According to HSE06-D3(BJ)//r2SCAN+rVV10, the etch step *OH + *OH → *O + H2O(g) (H2O forming from OH and a neighbouring OH; once the site has reacted with 2 HCl) on bare rutile TiO2(110) (1.15 nm² cell) (remark: not checked against measurements; other bonds change too; sensitive to the slab's thickness; the initial surface may have a lower form) has a reaction energy to separated products at the most favorable site found of 1.52 eV.

According to rev-vdW-DF2, the conversion of adsorbed HCHO to adsorbed HCO plus adsorbed hydrogen on Ru(0001) covered beforehand by 2.9 TMM per nm² (1.02 nm² cell, tmm: trimethylenemethane) (remark: not checked against measurements; an adsorbed state may be short-lived) has a reaction energy with each species adsorbed separately of -0.26 eV.

At the optB88-vdW//rev-vdW-DF2 level, the reaction Al(iPr-amd)Cl2* → Al(iPr-amd)Cl* + Cl* on Al-terminated NiAl(100) (iPr-amd: N,N'-diisopropylacetamidinate) (remark: this method puts whole depositions too far uphill) shows a reaction energy with each species adsorbed separately of -0.45 eV.

At the RPBE//rev-vdW-DF2 level, the reaction AlH2(Cp)* → AlH2* + (Cp)* on Al/Cu-terminated θ-CuAl2(101) (remark: this method puts whole depositions too far uphill) shows a reaction energy with each species adsorbed separately of 0.15 eV.

At the HSE06-D3(BJ)//r2SCAN+rVV10 level, the reaction N-SiH(NMe2)2* + N → N-SiH(NMe2)(NMeCH2)* + NH (hydrogen abstraction by a radical; following N-H* + SiH(NMe2)3 → N-SiH(NMe2)2* + HNMe2; the grafted Si is bonded to one NH of the surface) on NH2/NH-terminated β-Si3N4(0001) (6.0 and 6.0 nm⁻², respectively) (1.50 nm² cell) (remark: not checked against measurements) shows a net energy change from isolated reactants to isolated products of 0.40 eV.

At the RPBE//rev-vdW-DF2 level, the surface reaction CCHCHC(O)CCHCHC_ads → CCHCHCCCHCHC_ads + O_ads on single-crystal Pt(111) (remark: not checked against measurements) shows a reaction energy with each species adsorbed separately of 0.23 eV.

At the r2SCAN+rVV10//rev-vdW-DF2 level, the reaction Al(MeCp)Cl* → Al(MeCp)* + Cl* on Al-terminated D023-ZrAl3(110) (remark: this method puts whole depositions too far uphill) shows a reaction energy with each species adsorbed separately of -0.10 eV.

At the RPBE//rev-vdW-DF2 level, the reaction SiH2I2* → SiH2I* + I* on Ni-terminated δ-Ni2Si(100) (axes b < a < c) precovered with 5.7 I per nm² (1.05 nm² cell) (remark: not checked against measurements; an adsorbed state may be short-lived) shows a reaction energy with each species adsorbed separately of 0.41 eV.